Calculated properties

Ag7Cu [R-3m, No. 166], -3% biaxial strain in the (0001) plane by MEAM (force field) => energy relative to the unstrained cell 20.72 meV/atom, mean in-plane stress, positive in tension -7.421 GPa
Li6TaBiO8 [Fmm2, No. 42], -3% uniaxial strain along [010] by r²SCAN => energy relative to the unstrained cell 4.278 meV/atom, uniaxial stress, positive in tension -4.803 GPa
FeCo2B [Pnma, No. 62], -0.5% biaxial strain in the (100) plane by MACE-MPA-0 (machine-learned potential) => energy relative to the unstrained cell 0.462 meV/atom, mean in-plane stress, positive in tension -1.527 GPa
V2AlC MAX phase [P63/mmc], -2.4% biaxial strain in the (11-20) plane by PET-MAD-S 1.6 (machine-learned potential) => energy relative to the unstrained cell 16.87 meV/atom, mean in-plane stress, positive in tension -9.907 GPa
RuCo4Al5 [Cmmm, No. 65], -2.4% biaxial strain in the (001) plane, other dimensions held by MACE-MPA-0 (machine-learned potential) => energy relative to the unstrained cell 20.95 meV/atom, mean in-plane stress, positive in tension -12.42 GPa
In2Al2NAs3 [Amm2, No. 38], +4.5% shear strain between [100] and [001] by PBEsol => energy relative to the unstrained cell 4.985 meV/atom, shear stress 1.667 GPa
Sb8Se9 [R-3m], +2% biaxial strain in the (0001) plane, other dimensions held by r2SCAN+D3(BJ) => energy relative to the unstrained cell 7.515 meV/atom, mean in-plane stress, positive in tension 2.118 GPa
Ag7Al [Fmmm, No. 69], +4.5% shear strain between [010] and [100] by GFN1-xTB (tight binding) => energy relative to the unstrained cell 3.971 meV/atom, shear stress 1.454 GPa
TaCoNi2 [Amm2, No. 38], +3% biaxial strain in the (001) plane by CHGNet 0.3.0 (machine-learned potential) => energy relative to the unstrained cell 11.27 meV/atom, mean in-plane stress, positive in tension 5.218 GPa
TiRh7 [Fm-3m, No. 225], +1% biaxial strain in the (110) plane by HSE06 => energy relative to the unstrained cell 4.627 meV/atom, mean in-plane stress, positive in tension 5.343 GPa
Hf2Ti2MoIr3 [I-4m2], +1% biaxial strain in the (001) plane by PET-MAD-S 1.6 (machine-learned potential) => energy relative to the unstrained cell 3.020 meV/atom, mean in-plane stress, positive in tension 2.993 GPa
W2Co3Ni3 [R32, No. 155], +1.5% biaxial strain in the (0001) plane by MACE-MPA-0 (machine-learned potential) => energy relative to the unstrained cell 6.269 meV/atom, mean in-plane stress, positive in tension 5.574 GPa
Y2Pt [Pnma, No. 62], -2% biaxial strain in the (100) plane by PET-MAD-S 1.6 (machine-learned potential) => energy relative to the unstrained cell 6.968 meV/atom, mean in-plane stress, positive in tension -2.279 GPa
W3MoSi2 [Fmm2], +2% uniaxial strain along [100], other dimensions held by CHGNet 0.3.0 (machine-learned potential) => energy relative to the unstrained cell 4.890 meV/atom, uniaxial stress, positive in tension 5.289 GPa
Mg4CuGa [I422, No. 97], +2.4% biaxial strain in the (110) plane, other dimensions held by PET-OMAD-S (machine-learned potential) => energy relative to the unstrained cell 7.419 meV/atom, mean in-plane stress, positive in tension 2.532 GPa
Pd7Al3 [C2/m, No. 12], -1.6% biaxial strain in the (010) plane by SevenNet-l3i5 (machine-learned potential) => energy relative to the unstrained cell 3.912 meV/atom, mean in-plane stress, positive in tension -2.756 GPa